{"compound": "extra O atom at an interstitial site near the amorphous Al₂O₃/amorphous InGaZn₄O₇ interface", "system": "in the amorphous InGaZn₄O₇ layer, 0.6 Å away from interface 2, 0 state bound to 1 In + 1 O + 1 Zn, -2 state to 1 Al + 2 In + 1 Zn", "method": "r²SCAN", "remark": "one site in one model; not converged with the cell's size; the same calculation in HSE06 missed its lab check", "U_eff (q = -1) [eV]": -0.11}
{"compound": "aqueous ScF₂(H₂O)-OSc(OH)₂(H₂O) + OH⁻ reaction (Sc–O cleavage, Sc₂O₃ cluster model)", "system": "explicit solvation by 3 extra waters, 1 molar etchant, hydrolytic mechanism", "method": "LC-ωPBE-D3(BJ)/SMD//B3LYP-D4", "remark": "this method missed its lab check; includes the metal's uptake of water; the metal may hold too few waters; forms with a further bridge, which can be much lower, were left out", "Gibbs free energy of association of the separated reactants into the reactant complex at 25 °C [kJ mol⁻¹]": -93.3, "transition-state Gibbs energy with respect to the separated reactants (Sc–O scission, 25 °C) [kJ mol⁻¹]": -41.7, "ΔG of the product complex vs. separated reactants (25 °C) [kJ mol⁻¹]": -53.4}
{"compound": "cubic SiC (3C, F-43m) with 3.7% of the silicon atoms replaced by nitrogen (1.8×10²¹ cm⁻³)", "system": "non-SOC calculation, ordered array of charge-neutral dopants, undoped r2SCAN cell parameters, dopant point group 3m", "method": "HSE06 on r2SCAN geometries", "remark": "not checked against measurements", "doping-induced conduction band edge shift ΔEc for the lowest split level (majority spin) [eV]": -1.140, "lowest majority-spin CBM sublevel spectral weight [%]": 8, "majority-spin energy shift due to doping of the second-lowest-lying level of the split conduction band bottom [eV]": 0.198, "spectral weight of the second-lowest level into which the conduction band edge splits (majority spin) [%]": 88}
{"compound": "amorphous MoO₃ with 4.1 × 10¹⁴ OH/cm² (model of Mo native oxide)", "system": "reaction Ru(tmm)(CO)3 → Ru(tmm)(CO)2* + CO (Ru(tmm)(CO)3 = tricarbonyl(trimethylenemethane)ruthenium) at a full inhibitor layer of 3-hexyne (bound by hexyne + H* → C6H11*; 2.7 per nm²), slab cell with a surface area of 1.46 nm²", "method": "optB88-vdW//r2SCAN+rVV10", "remark": "not checked against measurements; an unconfirmed saddle; one patch of a glass that a learned potential made", "ETS − E(separated reactants) [eV]": 1.16, "activation energy from the adsorbed state [eV]": 1.87, "shift of the transition-state energy by the inhibitor, inhibited less uninhibited surface, each at its best site [eV]": 0.26}
{"compound": "Cu-for-Al substitution at the metastable Σ5 (310)[001] STGB of θ-CuAl₂", "system": "occupying an Al lattice site 1.3 Å away from the interface plane, one antisite in 0.91 nm²", "method": "r²SCAN", "remark": "not checked against measurements", "E_seg vs. substitutional solute in bulk CuAl₂ (E_seg < 0: segregation favored) [eV]": -0.48}
{"compound": "MgO", "space_group": "Fm-3m", "system": "Re on Mg's site", "method": "DD-RSH-CAM", "remark": "spin-orbit coupling matters here, and is left out; less sure for a partly filled d or f shell; the carriers may be the host's own; a charge may not be stable; the host's gap may be too wide", "(4+/3+) level relative to the valence band maximum [eV]": 1.30, "(4+/3+) level's depth below the conduction band minimum [eV]": 7.23}
{"compound": "one Ga atom on free-standing monolayer 1T-SnS2 with two S vacancies, one in each face and as close as they can be", "method": "RPBE on r2SCAN+rVV10 geometries", "remark": "the same calculation in r2SCAN+rVV10 missed its lab check", "E_bind at the most favourable binding site, free-atom reference, positive when bound [eV]": 1.75, "energy change from an adatom on the pristine sheet to the most stable site [eV]": 0.10}
{"compound": "rhombohedral Sb₂Te₃", "space_group": "R3̄m", "system": "Sb-site Ti (Ti_Sb)", "method": "HSE", "r_min(Ti–Te), charge state q = 0 [Å]": 2.86, "magnitude of the Ti displacement from its lattice site for defect charge 0 [Å]": 0.23}
{"compound": "NiAl (CsCl structure) Σ3 (111)[11̄0] STGB containing P substituted for Ni", "system": "solute coverage 1.76 atoms/nm²", "method": "r²SCAN", "remark": "not checked against measurements", "segregation energy relative to the equivalent site in bulk NiAl (negative if bound), most stable site [eV]": -1.48}
{"compound": "SiH₃(NiPr₂)(ads) on β-Si₃N₄(0001), surface termination 6.0 NH₂/nm² + 6.0 NH/nm²", "system": "molecularly adsorbed at 0.67 per nm²", "method": "r2SCAN+rVV10", "total Bader charge summed over the adsorbate atoms, net of nuclear charge [e]": -0.01, "adsorption-induced vacuum level shift [eV]": -0.06}
{"compound": "zinc blende InP", "space_group": "F4̄3m", "system": "In-site C (C_In), defects of charge +1 at 1 × 10²⁰ cm⁻³, no scattering by free electrons or holes", "method": "r2SCAN + T-matrix and Boltzmann transport", "remark": "this method missed its lab check on dopants that give free carriers; the defect's scattering is probably a little low", "mode-averaged phonon-defect scattering rate at ν = 0.5 THz [ns⁻¹]": 0.067, "mode-averaged phonon-defect scattering rate at ν = 1 THz [ns⁻¹]": 1.7, "mode-averaged phonon-defect scattering rate at ν = 1.5 THz [ns⁻¹]": 18, "mode-averaged phonon-defect scattering rate at ν = 2 THz [ns⁻¹]": 52, "mode-averaged phonon-defect scattering rate at ν = 3 THz [ns⁻¹]": 100}
{"compound": "amorphous Ga-Zn oxide (Ga:Zn = 1:1)", "system": "Zn atom (bonded to 5 O; 3.44 Å from the defect) at interstitial H (charge -1; as H on metal; nearest metals Zn at 1.6 Å, Ga at 2.6 Å, Zn at 2.6 Å, Zn at 3.0 Å and Ga at 3.1 Å)", "method": "LAK on r2SCAN geometries", "remark": "such values missed their lab check; a learned potential made the glass; usually not the lowest form at this charge", "⁶⁷Zn NQCC (C_Q) [MHz]": 16.9}